Computed values

compound & space group & case & method & remark & result \\
\hline
two-atom system of uncharged Ge and Mo in free space & - & lowest-lying state found, unrestricted orbitals & scalar-relativistic LDA & unlike r2SCAN's & excess of α over β electrons at an interatomic distance of 1.2 Å 0.00; excess of α over β electrons at an interatomic distance of 1.3 Å 2 \\
bare RuAl(110) & - & C atom (bonded to 3 H and B) of intact adsorbed BMe3, coverage 1.00 per nm² & PBEsol ΔSCF on r2SCAN+rVV10 geometries & its lab check passed, but had no case like this & E$_{B}$(C 1s) (E$_{F}$ = 0, calibrated to one experimental line) 283.39 eV \\
cyclo[CH$_{2}$CH$_{2}$CH$_{2}$CH$_{2}$CH$_{2}$CH$_{2}$CHCH] ring adsorbed on Si-terminated IrSi(011) (b < a < c setting) & - & - & rev-vdW-DF2 & this method missed its lab check on binding energies & G$_{ads}$ (harmonic), 10 Pa, 200 °C -0.01 eV; G$_{ads}$ (harmonic), 10 Pa, 300 °C 0.28 eV; G$_{ads}$ (harmonic), 10 Pa, 400 °C 0.57 eV \\
TiI₄ adsorbed on the clean TiN(100) surface & - & coverage 0.86 per nm², intact & vdW-DF2 & the same calculation in r2SCAN+rVV10 missed its lab check & adsorbate binding energy E$_{b}$ (more negative = stronger binding) -2.98 eV \\
amorphous In-Ga-Zn oxide (In:Ga:Zn = 4:1:1) & - & O atom (bonded to 3 In and 1 Ga; 2.71 Å from the defect) at an O vacancy holding two H (charge +2; as one H on metal and a hydroxyl; the missing O was bonded to 2 In, 1 Ga and 1 Zn; nearest metals In at 1.6 Å, Ga at 2.4 Å, In at 2.5 Å, Zn at 2.8 Å and In at 3.7 Å) & r²SCAN & such values missed their lab check; a learned potential made the glass & ¹⁷O quadrupole coupling C_Q (eQV_zz/h) 2.53 MHz; η$_{Q}$ 0.82 \\
a-SiO$_{2}$ (low density) containing one interstitial Na atom & - & charge state q = 0, arithmetic mean over cells & HSE06 on r2SCAN geometries & not checked against measurements; the glass is a bond-switching model; charge or spin leaves the guest in some cells & ΔE‡ for 10 Å migration from the lowest-energy site 0.30 eV \\
the aqueous cleavage of the Ta-O bond of TaO(OH)2-OTaO(OH)2 (a cluster model of Ta2O5) by acid hydrolysis with H3O⁺ & - & 3 further explicit waters, etchant at 1 mol/L, hydrolysis & r2SCAN-D4/SMD//B3LYP-D4 & this method missed its lab check; includes the metal's uptake of water; the metal may hold too few waters; forms with a further bridge, which can be much lower, were left out & G(reactant complex) − G(separated reactants) at 25 °C -76.9 kJ/mol; G(TS) − ΣG(isolated reactants) for Ta–O bond cleavage at 25 °C -1.5 kJ/mol; ΔG of the product complex vs. separated reactants (25 °C) -8.0 kJ/mol \\
a-HfO$_{2}$ (6.7 OH/nm²) & - & surface Hf atom (bonded to 6 O, and to N of the adsorbate; 3.3 Å below the adsorbate-free surface's top heavy atom) beside intact adsorbed NF3, coverage = 0.84/nm2 & r2SCAN ΔSCF on r2SCAN+rVV10 geometries & its lab check passed, but had no case like this; one small patch, and a learned potential made the glass; its calibration, in a metal, may not carry over; less sure for a transition metal in a compound & Hf 4f7/2 binding energy (referenced to the vacuum level of the adsorbate-free surface, calibrated to one measured line) 20.80 eV \\
atomic H adsorbed on Mo(110) precovered with 6.2 I per nm² & - & 1.12 nm² cell & rev-vdW-DF2 & - & Bader charge on the adsorbate (net) -0.42 e; work function shift upon adsorption 0.00 eV; highest unscaled harmonic adsorbate frequency ω$_{max}$ 1195 cm^-1 \\
a-InGaZnO (In:Ga:Zn = 2:1:1) & - & O atom (bonded to 1 In, 2 Ga and 1 Zn; to 2 Ga and 1 Zn without the defect; 3.22 Å from the defect) at an O vacancy holding two H (charge +2; as one H on metal and a hydroxyl; the missing O was bonded to 2 Ga and 1 Zn; nearest metals Ga at 1.8 Å, Ga at 1.9 Å, Zn at 2.1 Å, Ga at 2.5 Å and Ga at 3.7 Å) & HSE06 on r2SCAN geometries & such values missed their lab check; a learned potential made the glass & ¹⁷O quadrupole coupling C_Q (eQV_zz/h) -3.72 MHz \\
CoSi$_{2}$ & Fm$\bar{3}$m & 0.2 at.% Co-rich & RPBE + transition-state theory with r2SCAN vibrations & the same calculation in r2SCAN missed its lab check on diffusion in compounds; the vibrations may not be converged with the k-points; a lower path may exist & log10 of the mass-transport (non-tracer) diffusion coefficient of Si in cm²/s at 100 °C -46.5; log10 of the mass-transport (non-tracer) diffusion coefficient of Si in cm²/s at 300 °C -30.5; log10 of the mass-transport (non-tracer) diffusion coefficient of Si in cm²/s at 400 °C -26.1 \\
(101)-oriented α-cristobalite SiO$_{2}$ with 4.9 single surface silanol groups per square nanometer & - & etch step (*O)3TiF + HF(g) → (*O)2TiF2···*OH (HF adding across the Ti-O back bond; Ti in place of the reacting Si atom), 1.63 nm² surface cell & HSE06-D3(BJ)//r2SCAN+rVV10 with a ωB97M-V cluster correction & r2SCAN+rVV10 missed its lab check on barriers & E$_{act}$ (adsorbed reactants → TS) 0.42 eV; barrier height relative to the separated reactants 0.01 eV; reverse activation energy 0.49 eV; overall forward barrier (maximum energy rise between any two states in reaction order) 0.42 eV \\
Si-terminated PtSi(011) slab with In substituted at one Si site 3.1 Å below the surface & - & unit cell with b < a < c & BEEF-vdW on rescaled rev-vdW-DF2 geometries & the same calculation in rev-vdW-DF2 missed its lab check on pure metals & substitution energy of In for Si (In referenced to gas-phase InH$_{3}$ minus 3/2 H$_{2}$, Si to solid Si) -1.39 eV; segregation energy E$_{seg}$ with respect to the same type of site at a depth of 5.1 Å (negative if this site is favoured) -0.05 eV \\
amorphous InGaZnO4 of low density (5.53 g/cm³) & - & Zn atom (bonded to 4 O at 1.92 to 2.03 Å), defect-free, quenched sample 4 & r2SCAN with semicore states & such values missed their lab check; a learned potential made the glass; the sign means little, as η is near 1 & C_Q(⁶⁷Zn) -13.1 MHz \\
gaseous Co(NMe2)2 & - & name: bis(dimethylamido)cobalt & B2GP-PLYP-D3(BJ)//ωB97X-D3(BJ) & not checked against measurements; spin-contaminated & adiabatic electron affinity 1.00 eV \\
Si(100)-(2×1), with one H on each dimer atom & - & reaction Si-H* + Ru(C6H6)(chd) → Si-Ru(chd)(C6H6·H)* (Ru(C6H6)(chd) = (benzene)(1,3-cyclohexadiene)ruthenium), 1.18 nm² cell, gas at 10 Pa & transition-state theory on ωB97M-V//r2SCAN+rVV10 & r2SCAN+rVV10 missed its lab check on sticking probabilities; a higher saddle may lie on the way; a lower path may exist; an unconfirmed saddle & Arrhenius activation energy referenced to the adsorbed state at 250 °C 1.09 eV; log10 of the rate constant from the adsorbed state in s⁻¹ at 250 °C 2.2; log10 of the reverse rate constant in s⁻¹ at 250 °C 4.8; log10(forward TOF / s⁻¹) at 250 °C, without the back reaction -5.1 \\